formula & symmetry & case & method & result \\
\hline
WPt4 & I4/m & +2.4% biaxial strain in the (110) plane, other dimensions held & r2SCAN & mean nearest-neighbor separation 2.768 Å; shortest Pt–neighbor distance in the first coordination shell 2.763 Å; d$_{max}$ from Pt to its first coordination shell 2.981 Å \\
Ir$_{8}$Ni & #139 & +1.5% uniaxial strain along [100], other dimensions held & r2SCAN & mean nearest-neighbor separation 2.692 Å; shortest Ni–neighbor distance in the first coordination shell 2.688 Å; d$_{max}$ from Ni to its first coordination shell 2.743 Å \\
ScGa$_{2}$N$_{3}$ & #38 & on the lattice of ScAl2N3 & HSE06 & mean nearest-neighbor separation 1.965 Å; mean distance between the gallium site and the 5 closest atoms 2.039 Å \\
MnIrCoSn & #216 & +2% uniaxial strain along [110], other dimensions held & PBEsol & mean nearest-neighbor separation 2.641 Å; shortest Mn–neighbor distance in the first coordination shell 2.636 Å; d$_{max}$ from Mn to its first coordination shell 2.690 Å \\
Li$_{2}$ZnTi$_{3}$O$_{8}$ & #198 & +1.6% biaxial strain in the (001) plane, other dimensions held & r2SCAN & mean nearest-neighbor separation 1.930 Å; shortest Ti–neighbor distance in the first coordination shell 1.860 Å; d$_{max}$ from Ti to its first coordination shell 2.093 Å \\
AuGa & #11 & on the lattice of AuAl & r2SCAN & mean nearest-neighbor separation 2.597 Å; d$_{avg}$ (Ga site to first-shell neighbours) 2.701 Å \\
Ni$_{4}$SnSiO$_{8}$ & #216 & spins tetrahedral & PBEsol & mean nearest-neighbor separation 1.870 Å \\
Cu$_{2}$SnSeTe$_{2}$ & #36 & on the lattice of Cu2GeSeTe2 & r2SCAN & mean nearest-neighbor separation 2.446 Å; mean distance between the tin site and the 4 closest atoms 2.673 Å \\
CrRhF$_{6}$ & #163 & on the lattice of CuRhF6 & r2SCAN & mean nearest-neighbor separation 1.922 Å; mean distance between the chromium site and the 6 closest atoms 1.913 Å \\
Cd3Zn2Se3Te2 & Cm & -2.25% uniaxial strain along [100], other dimensions held & r2SCAN & mean nearest-neighbor separation 2.552 Å; shortest Se–neighbor distance in the first coordination shell 2.437 Å; d$_{max}$ from Se to its first coordination shell 2.666 Å \\
MgHg$_{5}$Te$_{6}$ & #156 & +1.5% uniaxial strain along [11-20], other dimensions held & r2SCAN & mean nearest-neighbor separation 2.848 Å; shortest Mg–neighbor distance in the first coordination shell 2.820 Å; d$_{max}$ from Mg to its first coordination shell 2.827 Å \\
tetragonal AgCuAs2N4 & I-4 & lattice parameters set to CuAgP2N4 values & r2SCAN & mean nearest-neighbor separation 1.831 Å; mean distance between the arsenic site and the 4 closest atoms 1.749 Å \\